PBEsol gives calcium incorporated on the yttrium sublattice in Pd7 Y1 in Fm-3m (1 in 4) an electronic density of states near the Fermi level (within about 0.4 eV) of 1.098 states/eV per atom.
r2SCAN predicts that silicon incorporated on the carbon sublattice (site 1 of 6) in C6 Cr1 Mo3 Ta2 in P3m1 (1 in 24) has an electronic density of states near the Fermi level (within about 0.4 eV) of 0.447 states/eV per atom.
r2SCAN gives mercury incorporated on the gallium sublattice in Ca3 Ga1 O1 in Pm-3m (1 in 7) an electronic density of states near the Fermi level (within about 0.4 eV) of 0.512 states/eV per atom.
MS-PBEl predicts that Mn15 N16 Ru1 in Im-3m (remark: not the ground state) has an electronic density of states near the Fermi level (within about 0.4 eV) of 0.456 states/eV per atom, a spin polarization P close to the Fermi level of 31.03 % and a max. atomic spin moment ms of 3.528 Bohr magnetons.
vdW-DF2 gives antimony incorporated on the tin sublattice (5-fold site) in Au1 Ba2 Pd4 Sn3 in C222 (1 in 9) an electronic density of states near the Fermi level (within about 0.4 eV) of 0.521 states/eV per atom.
LDA gives ruthenium incorporated on the germanium sublattice (next to 3 Co and 6 Ti) in Co1 Ge1 Ti1 in P31m (1 in 9) an electronic density of states near the Fermi level (within about 0.4 eV) of 0.916 states/eV per atom, a spin polarization P close to the Fermi level of -3.72 %, a net spin magnetic moment per cell of 4.519 Bohr magnetons and a max. atomic spin moment ms of 0.814 Bohr magnetons.
HISS gives indium incorporated on the silicon sublattice (site 3 of 3) in Si4 Ta3 Ti3 in C2 (1 in 12) an electronic density of states near the Fermi level (within about 0.4 eV) of 0.280 states/eV per atom.
GAM gives S substituting for B in AlB2-type VB2 in P6/mmm (1 in 16) an electronic density of states near the Fermi level (within about 0.4 eV) of 0.423 states/eV per atom.
WC gives gold incorporated on the nickel sublattice (site 5 of 5) in Co2 Ni5 Pd7 in P3m1 (20% Au) an electronic density of states near the Fermi level (within about 0.4 eV) of 1.394 states/eV per atom, a spin polarization P close to the Fermi level of -61.92 %, a net spin magnetic moment per cell of 8.774 Bohr magnetons and a max. atomic spin moment ms of 1.998 Bohr magnetons.
optB88-vdW predicts that Ge1 Hg1 Se1 in P3m1 has an electronic density of states near the Fermi level (within about 0.4 eV) of 0.193 states/eV per atom.
LDA predicts that Ca1 Ir1 O4 in P2_1/c has an electronic density of states near the Fermi level (within about 0.4 eV) of 0.754 states/eV per atom and a max. atomic spin moment ms of 0.000 Bohr magnetons.
PBEsol predicts that a neutral oxygen interstitial in Au2 Cu1 In2 Sn1 in R3m (24-atom cell) has an electronic density of states near the Fermi level (within about 0.4 eV) of 0.360 states/eV per atom.
N12 gives bismuth incorporated on the germanium sublattice in Ga1 Ge1 Mn1 in P4/nmm (1 in 8) an electronic density of states near the Fermi level (within about 0.4 eV) of 0.616 states/eV per atom, a spin polarization P close to the Fermi level of -41.28 %, a net spin magnetic moment per cell of 12.24 Bohr magnetons and a max. atomic spin moment ms of 1.823 Bohr magnetons.
PBEsol predicts that a neutral titanium-on-zirconium antisite defect (site 2 of 2) in ordered Zr0.6Ti0.4N in I4/mmm (50-atom cell) has an electronic density of states near the Fermi level (within about 0.4 eV) of 0.406 states/eV per atom.
r²SCAN+SOC gives S5 Sc6 in C2/m an electronic density of states near the Fermi level (within about 0.4 eV) of 0.502 states/eV per atom.
r²SCAN+rVV10 gives copper incorporated on the platinum sublattice (10-fold site) in Mo1 Pt2 Si3 in Pmc2_1 (1 in 8) an electronic density of states near the Fermi level (within about 0.4 eV) of 0.240 states/eV per atom.
BEEF-vdW gives Nb3 Te4 in P6_3/m an electronic density of states near the Fermi level (within about 0.4 eV) of 0.474 states/eV per atom.
optB88-vdW gives a neutral gallium vacancy (4-fold site) in Al4 As3 Ga2 N3 in P3m1 (36-atom cell) an electronic density of states near the Fermi level (within about 0.4 eV) of 0.131 states/eV per atom.
PBEsol gives a neutral hafnium vacancy in Ge1 Hf2 Mn3 in R-3m (24-atom cell) an electronic density of states near the Fermi level (within about 0.4 eV) of 1.155 states/eV per atom.
HISS predicts that indium incorporated on the germanium sublattice in C1 Ge1 Si12 in R3m (1 in 4) has an electronic density of states near the Fermi level (within about 0.4 eV) of 0.046 states/eV per atom.
LDA gives Ge2 Rh3 Zr1 in P6_3/mmc an electronic density of states near the Fermi level (within about 0.4 eV) of 0.371 states/eV per atom.
LDA predicts that Cu substituting for Fe (next to 8 Fe) in Fe3Ge in Fm-3m (16.7% Cu) has an electronic density of states near the Fermi level (within about 0.4 eV) of 1.093 states/eV per atom, a spin polarization P close to the Fermi level of -19.72 %, a net spin magnetic moment per cell of 7.143 Bohr magnetons and a max. atomic spin moment ms of 2.423 Bohr magnetons.
HSE06 predicts that a neutral carbon interstitial in Ba6 Rh1 Sb2 in P31m (27-atom cell) has an electronic density of states near the Fermi level (within about 0.4 eV) of 0.541 states/eV per atom.
r²SCAN+SOC gives nitrogen incorporated on the oxygen sublattice (next to 1 Cu) in Ba2 Cu1 O3 in Immm (6.67% N) (remark: doubtful: the average over energy may be far from the value at the Fermi level itself, and can even change the other way) an electronic density of states near the Fermi level (within about 0.4 eV) of 0.211 states/eV per atom.
r²SCAN+rVV10 predicts that a neutral tungsten-on-selenium antisite defect (site 3 of 3) in S5 Se3 V1 W3 in Pm (24-atom cell) has an electronic density of states near the Fermi level (within about 0.4 eV) of 0.068 states/eV per atom.
PBEsol gives cobalt incorporated on the niobium sublattice in cubic Nb3Sn (1 in 24) an electronic density of states near the Fermi level (within about 0.4 eV) of 1.025 states/eV per atom.
HSE06 gives gold incorporated on the silicon sublattice in Ni3 Si1 in Pm-3m (1 in 8) an electronic density of states near the Fermi level (within about 0.4 eV) of 0.567 states/eV per atom.
PBEsol predicts that selenium incorporated on the tellurium sublattice in Ag3 Ba1 Te3 in R-3 (1 in 12) has an electronic density of states near the Fermi level (within about 0.4 eV) of 0.569 states/eV per atom.
PBEsol predicts that ordered Mg1.75Cd0.25Rh in C2/m (close pair) has an electronic density of states near the Fermi level (within about 0.4 eV) of 0.439 states/eV per atom and a pair interaction energy (negative = attractive) of 0.018 eV.
r²SCAN+rVV10 predicts that Au2 Co1 Cu1 Sn4 in P2/m has an electronic density of states near the Fermi level (within about 0.4 eV) of 0.444 states/eV per atom.
r2SCAN predicts that D03 Fe3Ga in Fm-3m (remark: doubtful: the average over energy may be far from the value at the Fermi level itself, and can even change the other way) has an electronic density of states near the Fermi level (within about 0.4 eV) of 0.746 states/eV per atom and a spin polarization P close to the Fermi level of -55.83 %.
PBEsol predicts that Ag1 La8 Rh5 in I-4 has an electronic density of states near the Fermi level (within about 0.4 eV) of 0.627 states/eV per atom.